Simulation summary

Q: What does optB88-vdW//rev-vdW-DF2 give for SiH3SiHSiH3 adsorbed on Ni/Si-terminated NiSi(111) precovered with 1.7 CH2CHCH2 per nm² (1.16 nm² cell) (remark: the same calculation in rev-vdW-DF2 missed its lab check on clean surfaces)?
A: The formation energy relative to SiH₄(g) and H₂(g) is -1.23 eV and the ΔE_ads relative to the clean surface (positive = weaker adsorption) is -0.03 eV.

Q: What does HSE06 on r2SCAN geometries give for silicon-doped cubic BN (space group F-43m), 6.25% N-site substitution, 5.3×10²¹ cm⁻³ (ordered neutral dopants, r2SCAN lattice parameters of the pristine host, site symmetry -43m, spin-orbit coupling neglected) (remark: not checked against measurements; another form is close in energy, and other methods may prefer it; its carriers are neither clearly free nor bound; the valence band edge is ill-defined)?
A: The theoretical lowest minority-spin in-gap impurity band centre, E − E_VBM is 1.95 eV, the theoretical bottom of the lowest minority-spin impurity band in the gap, above the valence band edge is 1.63 eV, the theoretical minority-spin lowest impurity band in the gap, top above the valence band maximum is 2.67 eV, the degree of occupation of the lowest minority-spin impurity band in the forbidden gap is 89 %, the Si weight of the lowest minority-spin impurity band in the band gap is 28 % and the percentage of the lowest-energy minority-spin dopant-induced gap band residing on atoms next to silicon is 35 %.

Q: What does r2SCAN+rVV10 give for Hf₀.₅Zr₀.₅O₂, orthorhombic Pbca, antipolar, V_O site fraction 1.56%, uncompensated (epitaxially strained to the (001) plane of the polar phase at 0% biaxial strain, in its own lowest-energy orientation, single Hf₁₆Zr₁₆O₆₃ SQS) (remark: not checked against measurements)?
A: The minimum pseudocubic lattice parameter is 5.013 Å, the middle pseudocubic lattice parameter is 5.040 Å and the longest pseudocubic axis is 5.249 Å.

Task: estimate the LDA result for rocksalt CaO with 1 Ca replaced by Ba in a supercell of 16 formula units (stress-free, space group Im-3m, pseudocubic axes a ≤ b ≤ c, single domain at 0 K and fixed strain) (remark: not checked against measurements).
Answer: dielectric constant along c between fields of ±1 MV/cm 18.8, c-axis induced polarization at E = 1 MV/cm 1.58 μC cm⁻² and stored energy density U under an electric field of 1 MV/cm along c 0.79 J/cm³